HSE06 on r²SCAN geometries gives a Ga atom (bonded to 4 O; to 6 O without the defect; 2.00 Å from the defect) at an O vacancy (charge 0; the missing O was bonded to 3 Ga; nearest metals Ga at 1.4 Å, Ga at 1.7 Å, Ga at 2.0 Å, Ga at 3.3 Å and Ga at 3.7 Å) in amorphous multicomponent oxide with In, Ga and Zn cations in a mole ratio of 1:4:1 (remark: such values missed their lab check; a learned potential made the glass; includes a lasting rearrangement of the glass) a ⁷¹Ga quadrupole coupling constant (C_Q) of -12.8 MHz. HSE06 on r²SCAN geometries predicts that a Ga atom (bonded to 5 O at 1.85 to 1.99 Å) in amorphous gallium-zinc oxide (1:1 Ga:Zn) (non-defective cell, melt-quench realization 8) (remark: such values missed their lab check; a learned potential made the glass) has a ⁷¹Ga quadrupole coupling constant (C_Q) of 14.5 MHz. HSE06 on r²SCAN geometries gives a Ga atom (bonded to 4 O and 1 H; to 4 O without the defect; 1.92 Å from the defect) at an O vacancy holding two H (charge +2; as one H on metal and a hydroxyl; the missing O was bonded to 2 Ga and 1 Zn; nearest metals Ga at 1.9 Å, Ga at 1.9 Å, Ga at 2.9 Å, Zn at 3.0 Å and Zn at 3.3 Å) in amorphous gallium-zinc oxide (1:2 Ga:Zn) (remark: such values missed their lab check; a learned potential made the glass) a ⁷¹Ga quadrupole coupling constant (C_Q) of -8.5 MHz. HSE06 on r²SCAN geometries gives a Ga atom (bonded to 4 O; to 5 O without the defect; 3.25 Å from the defect) at an O vacancy holding one H (charge +1; as H on metal; the missing O was bonded to 2 In, 1 Ga and 1 Zn; nearest metals In at 2.0 Å, Zn at 2.1 Å, In at 2.4 Å, Ga at 3.0 Å and Ga at 3.3 Å) in amorphous multicomponent oxide with In, Ga and Zn cations in a mole ratio of 1:3:2 (remark: such values missed their lab check; a learned potential made the glass) a ⁷¹Ga quadrupole coupling constant (C_Q) of 12.1 MHz. r2SCAN gives a Ga atom (bonded to 4 O; 3.41 Å from the defect) at interstitial H (charge -1; as H on metal; nearest metals Ga at 1.5 Å, Ga at 3.3 Å, Zn at 3.3 Å, Ga at 3.3 Å and Ga at 3.4 Å) in amorphous gallium-zinc oxide (2:1 Ga:Zn) (remark: such values missed their lab check; a learned potential made the glass; usually not the lowest form at this charge; includes a lasting rearrangement of the glass; the sign means little, as η is near 1) a ⁷¹Ga quadrupole coupling constant (C_Q) of -21.4 MHz and an asymmetry parameter of the nuclear quadrupole interaction of 0.90. HSE06 on r²SCAN geometries predicts that a Ga atom (bonded to 5 O; to 4 O without the defect; 2.56 Å from the defect) at interstitial H (charge -1; as a hydroxyl; nearest metals Ga at 2.5 Å, Ga at 2.6 Å, In at 2.6 Å, Ga at 2.8 Å and In at 2.8 Å) in amorphous indium-gallium oxide (1:2 In:Ga) (remark: such values missed their lab check; a learned potential made the glass; metals trap two of the electrons, and in HSE06 such forms are almost never as stable as charge +1; includes a lasting rearrangement of the glass) has a ⁷¹Ga quadrupole coupling constant (C_Q) of -25.2 MHz. r2SCAN predicts that a Ga atom (bonded to 4 O; to 5 O without the defect; 3.97 Å from the defect) at an O vacancy (charge +2; the missing O was bonded to 3 Ga; nearest metals Ga at 2.1 Å, Ga at 2.4 Å, Ga at 3.0 Å, Ga at 3.1 Å and Ga at 3.6 Å) in amorphous indium-gallium oxide (1:5 In:Ga) (remark: such values missed their lab check; a learned potential made the glass; includes a lasting rearrangement of the glass) has a ⁷¹Ga quadrupole coupling constant (C_Q) of 26.7 MHz and an asymmetry parameter of the nuclear quadrupole interaction of 0.47. LAK on r²SCAN geometries predicts that a Ga atom (bonded to 5 O; 3.97 Å from the defect) at interstitial H (charge +1; as a hydroxyl; nearest metals Zn at 2.4 Å, Ga at 2.5 Å, Zn at 2.6 Å, Zn at 2.6 Å and Zn at 2.8 Å) in amorphous gallium-zinc oxide (1:5 Ga:Zn) (remark: such values missed their lab check; a learned potential made the glass; includes a lasting rearrangement of the glass; the sign means little, as η is near 1) has a ⁷¹Ga quadrupole coupling constant (C_Q) of -7.8 MHz. r2SCAN gives a Ga atom (bonded to 4 O; to 5 O without the defect; 3.94 Å from the defect) at an O vacancy with one H 3.0 Å away (charge -1; as H on metal; the missing O was bonded to 3 Ga; the metals nearest to the vacant site are Ga at 1.0 Å, Ga at 1.8 Å, Ga at 2.5 Å, Ga at 3.0 Å and Ga at 3.2 Å) in a-Ga2O3 (remark: such values missed their lab check; a learned potential made the glass; metals trap two of the electrons; includes a lasting rearrangement of the glass) a ⁷¹Ga quadrupole coupling constant (C_Q) of 15.9 MHz and an asymmetry parameter of the nuclear quadrupole interaction of 0.84. HSE06 on r²SCAN geometries gives a Ga atom (bonded to 4 O at 1.85 to 1.91 Å) in amorphous Ga-Zn oxide (Ga:Zn = 5:1) (defect-free, quenched sample 6) (remark: such values missed their lab check; a learned potential made the glass) a ⁷¹Ga quadrupole coupling constant (C_Q) of -18.4 MHz. HSE06 on r²SCAN geometries gives a Ga atom (bonded to 4 O; 3.95 Å from the defect) at an O vacancy holding one H (charge +1; as H on metal; the missing O was bonded to 2 Ga and 1 Zn; nearest metals Ga at 1.7 Å, Zn at 2.2 Å, Ga at 2.2 Å, Zn at 2.8 Å and Ga at 3.2 Å) in amorphous multicomponent oxide with In, Ga and Zn cations in a mole ratio of 2:3:1 (remark: such values missed their lab check; a learned potential made the glass; includes a lasting rearrangement of the glass) a ⁷¹Ga quadrupole coupling constant (C_Q) of 13.8 MHz. r2SCAN gives a Ga atom (neighbours O at 1.83, 1.85 and 1.86 Å; H at 1.64 Å; nearest metal In at 3.17 Å; 1.64 Å from the defect) at an O vacancy holding one H (charge -1; as H on metal; the missing O was bonded to 1 In and 2 Ga; nearest metals Ga at 1.7 Å, In at 2.0 Å, Ga at 3.0 Å, Ga at 3.5 Å and Ga at 3.5 Å) in amorphous indium-gallium oxide (1:1 In:Ga) (remark: such values missed their lab check; a learned potential made the glass; it may ionize in a larger cell; metals trap two of the electrons, and in HSE06 such forms are almost never as stable as charge +1; includes a lasting rearrangement of the glass) a ⁷¹Ga quadrupole coupling constant (C_Q) of 13.5 MHz and an asymmetry parameter of the nuclear quadrupole interaction of 0.49.